First-principles data

Formula & Case & Method & Remark & Transition level above the valence band top at +2% biaxial strain in the (001) plane (+2/+1) [eV] \\
\hline
hafnon (hafnium(IV) silicate) & pair made of a boron-for-silicon substitution and a vacancy on the oxygen sublattice (B$_{Si}$–V$_{O}$), global-minimum configuration found for each charge state & HSE06 & the supercell may bias an open shell's anisotropy; it may have changed its form; not checked against measurements & 0.176 \\